Computed values

a-InGaZnO₄ (cooling rate 270 K/ps), O atom (bonded to 1 In, 1 Ga and 2 Zn; to 1 In, 1 Ga and 1 Zn without the defect; 2.50 Å from the defect) at interstitial H (charge -1; as H on metal; nearest metals Zn at 1.7 Å, In at 1.8 Å, Ga at 2.5 Å, Zn at 3.3 Å and Zn at 3.3 Å) by r2SCAN (remark: such values missed their lab check; a learned potential made the glass; usually not the lowest form at this charge) => ¹⁷O QCC (C_Q) 4.26 MHz, EFG asymmetry parameter η 0.37
In-Ga-Zn oxide (amorphous, 2:1:1 metal atomic ratio), O atom (bonded to 3 In and 1 Zn at 1.96 to 2.42 Å), defect-free, quenched sample 6 by HSE06 on r²SCAN geometries (remark: such values missed their lab check; a learned potential made the glass) => ¹⁷O QCC (C_Q) 3.35 MHz
amorphous In-Ga oxide (In:Ga = 3:1), O atom (bonded to 4 In; to 3 In without the defect; 3.33 Å from the defect) at an O vacancy (charge +2; the missing O was bonded to 3 In and 1 Ga; nearest metals In at 2.4 Å, In at 2.4 Å, In at 2.7 Å, Ga at 3.0 Å and Ga at 3.5 Å) by HSE06 on r²SCAN geometries (remark: such values missed their lab check; a learned potential made the glass; includes a lasting rearrangement of the glass; the sign means little, as η is near 1) => ¹⁷O QCC (C_Q) -2.91 MHz
amorphous In-Ga-Zn oxide (In:Ga:Zn = 4:2:3), O atom (bonded to 3 In and 1 Zn; 3.45 Å from the defect) at an O vacancy (charge +2; the missing O was bonded to 3 In and 1 Ga; nearest metals In at 2.0 Å, In at 2.4 Å, In at 2.7 Å, Ga at 2.9 Å and In at 3.2 Å) by LAK on r²SCAN geometries (remark: such values missed their lab check; a learned potential made the glass) => ¹⁷O QCC (C_Q) -2.12 MHz
In-Ga-Zn oxide (amorphous, 2:1:2 metal atomic ratio), O atom (bonded to 3 In and 1 Zn; 3.09 Å from the defect) at an O vacancy holding one H (charge +1; as H on metal; the missing O was bonded to 3 In and 1 Ga; nearest metals Ga at 1.9 Å, In at 2.2 Å, In at 2.4 Å, In at 2.5 Å and Ga at 3.4 Å) by LAK on r²SCAN geometries (remark: such values missed their lab check; a learned potential made the glass) => ¹⁷O QCC (C_Q) 3.04 MHz
amorphous Ga2O3, O atom (bonded to 3 Ga; 1.95 Å from the defect) at an O vacancy (charge +2; the missing O was bonded to 3 Ga; nearest metals Ga at 2.2 Å, Ga at 2.4 Å, Ga at 2.7 Å, Ga at 3.4 Å and Ga at 3.5 Å) by r2SCAN (remark: such values missed their lab check; a learned potential made the glass) => ¹⁷O QCC (C_Q) 5.15 MHz, EFG asymmetry parameter η 0.88
In-Ga-Zn oxide (amorphous, 2:2:1 metal atomic ratio), O atom (bonded to 1 In, 1 Ga and 2 Zn at 1.96 to 2.26 Å), defect-free, quenched sample 4 by r²SCAN with semicore states (remark: such values missed their lab check; a learned potential made the glass) => ¹⁷O QCC (C_Q) 1.45 MHz
amorphous In-Ga-Zn oxide (In:Ga:Zn = 1:3:6), O atom (bonded to 4 Zn at 1.94 to 2.02 Å), defect-free, quenched sample 4 by r2SCAN (remark: such values missed their lab check; a learned potential made the glass) => ¹⁷O QCC (C_Q) -2.21 MHz, EFG asymmetry parameter η 0.74
non-crystalline Ga-Zn oxide of metal composition Ga:Zn = 1:5, O atom (bonded to 4 Zn; 3.26 Å from the defect) at interstitial H (charge -1; as a hydroxyl; nearest metals Zn at 2.4 Å, Zn at 2.4 Å, Zn at 2.6 Å, Zn at 2.6 Å and Zn at 3.3 Å) by LAK on r²SCAN geometries (remark: such values missed their lab check; a learned potential made the glass; it may ionize in a larger cell; metals trap two of the electrons, and in HSE06 such forms are almost never as stable as charge +1; includes a lasting rearrangement of the glass) => ¹⁷O QCC (C_Q) 1.75 MHz
In-Ga-Zn oxide (amorphous, 1:2:1 metal atomic ratio), O atom (bonded to 3 Ga; 2.68 Å from the defect) at an O vacancy (charge 0; the missing O was bonded to 2 Ga and 1 Zn; nearest metals Zn at 1.6 Å, Ga at 1.6 Å, Ga at 1.6 Å, Ga at 3.1 Å and Ga at 3.3 Å) by LAK on r²SCAN geometries (remark: such values missed their lab check; a learned potential made the glass) => ¹⁷O QCC (C_Q) 6.15 MHz
In-Ga-Zn oxide (amorphous, 2:3:1 metal atomic ratio), O atom (bonded to 2 Ga and 1 Zn; 2.40 Å from the defect) at an O vacancy holding one H (charge -1; as H on metal; the missing O was bonded to 1 In and 2 Ga; nearest metals Ga at 2.0 Å, In at 2.1 Å, Ga at 2.2 Å, Ga at 2.6 Å and Ga at 3.4 Å) by r2SCAN (remark: such values missed their lab check; a learned potential made the glass; it may ionize in a larger cell; metals trap two of the electrons, and in HSE06 such forms are almost never as stable as charge +1) => ¹⁷O QCC (C_Q) 5.02 MHz, EFG asymmetry parameter η 0.80
In-Ga-Zn oxide (amorphous, 10:1:1 metal atomic ratio), O atom (bonded to 2 In and 1 Ga; 2.94 Å from the defect) at an O vacancy (charge +2; the missing O was bonded to 2 In and 1 Zn; nearest metals In at 2.1 Å, Zn at 2.2 Å, In at 2.6 Å, In at 3.3 Å and In at 3.4 Å) by HSE06 on r²SCAN geometries (remark: such values missed their lab check; a learned potential made the glass) => ¹⁷O QCC (C_Q) 4.60 MHz